First-principles data

We ran DFT (PBE) on SnTiSr₂O₆ (space group Fm3̄m, no. 225) (+2% uniaxial deformation along [110]) and found that its orientationally averaged effective hole mass (harmonic average) is 1.117 m₀.